## C (Fd-3m), Mg_C-Al_C associate, charge +1, spin 1, about C3v symmetry, nucleus: C with 4 C at 1.54 to 1.55 Å, 2.52 Å from the atom with the most spin, mean of 3 alike
DD-PBE0 on HSE06 geometries results
isotropic ¹³C hyperfine coupling constant: 2.71 MHz
anisotropic ¹³C HFC A_aniso (A∥ = A_iso + 2A_aniso): -0.61 MHz
N↑ − N↓ in the atom's Voronoi cell: 0.010 electrons

## 4H-SiC, vanadium-for-silicon substitution paired with a fluorine-for-carbon substitution, 4H polytype, charge -1, spin 3/2, on the hexagonal site of Si and the quasi-cubic site of C, about Cs symmetry, nucleus: C with 3 Si at 1.84 Å and 1 V at 2.04 Å, 2.04 Å from the atom with the most spin
HSE06 hybrid DFT results
isotropic ¹³C hyperfine coupling constant: -9.94 MHz
anisotropic ¹³C HFC A_aniso (A∥ = A_iso + 2A_aniso): -0.44 MHz
N↑ − N↓ in the atom's Voronoi cell: -0.001 electrons
PAW-sphere s spin population of the atom: -0.005 electrons
atomic p spin population ρp (PAW sphere): -0.023 electrons